Simulation summary

At the rev-vdW-DF2 level, the reaction C2H5* → CH3CH* + H* on Si-terminated C49-TiSi2(021) (axes a < c < b) shows a C-H bond length in the transition state (breaking bond) of 1.84 Å, an abs(ν_imag) at the TS, rigid slab of 291 cm⁻¹, a net Bader charge on the adsorbate in the activated complex of -1.31 e and a zero-point energy correction to the forward activation energy of -0.16 eV.
At the rev-vdW-DF2 level, cyclo[CH(CH2CH3)CH2CH2CH2CH2]* + * → cyclo[C(CH2CH3)CH2CH2CH2CH2]* + H* over Ru(10-15) shows a C-H bond length in the transition state (breaking bond) of 1.53 Å, an abs(ν_imag) at the TS, rigid slab of 851 cm⁻¹, a net Bader charge on the adsorbate in the activated complex of -0.02 e and a zero-point energy correction to the forward activation energy of -0.18 eV.
According to rev-vdW-DF2, the reaction CH2N* → HCN* + H* on N-terminated ε-TaN(10-11) has a C-H bond length in the transition state (breaking bond) of 1.76 Å, an abs(ν_imag) at the TS, rigid slab of 712 cm⁻¹, a net Bader charge on the adsorbate in the activated complex of -1.54 e and a zero-point energy correction to the forward activation energy of -0.15 eV.
At the rev-vdW-DF2 level, the elementary step CH3CH(CH)NC(CH3)NCH(CH)CH3* + * → CH3CH(C)NC(CH3)NCH(CH)CH3* + H* on Co(0001) shows a C-H bond length in the transition state (breaking bond) of 1.59 Å, an abs(ν_imag) at the TS, rigid slab of 715 cm⁻¹, a net Bader charge on the adsorbate in the activated complex of -1.34 e and a zero-point energy correction to the forward activation energy of -0.11 eV.
At the rev-vdW-DF2 level, the reaction Ir(EtCp)(cod)* → Ir(cyclo[CCH2CH2CHCHCH2CH2CH])(EtCp)* + H* on Ir(211) (cod: 1,5-cyclooctadiene) shows a C-H bond length in the transition state (breaking bond) of 1.40 Å, an abs(ν_imag) at the TS, rigid slab of 713 cm⁻¹, a net Bader charge on the adsorbate in the activated complex of -0.20 e and a zero-point energy correction to the forward activation energy of -0.15 eV.
According to rev-vdW-DF2, the reaction CH2NH* → CHNH* + H* on Si-terminated ZrSi2(021) (axes c < a < b) has a C-H bond length in the transition state (breaking bond) of 1.59 Å, an abs(ν_imag) at the TS, rigid slab of 966 cm⁻¹, a net Bader charge on the adsorbate in the activated complex of -1.41 e and a zero-point energy correction to the forward activation energy of -0.19 eV.
At the rev-vdW-DF2 level, dissociation of adsorbed CH4 into CH3* and H* on Si-terminated NiSi2(111) shows a C-H bond length in the transition state (breaking bond) of 1.42 Å, an abs(ν_imag) at the TS, rigid slab of 1268 cm⁻¹, a net Bader charge on the adsorbate in the activated complex of -0.30 e and a zero-point energy correction to the forward activation energy of -0.12 eV.
At the rev-vdW-DF2 level, CH3O(ads) → HCHO(ads) + H(ads) on Al3Sc(111) with mixed Al/Sc termination shows a C-H bond length in the transition state (breaking bond) of 1.72 Å, an abs(ν_imag) at the TS, rigid slab of 894 cm⁻¹, a net Bader charge on the adsorbate in the activated complex of -1.69 e and a zero-point energy correction to the forward activation energy of -0.19 eV.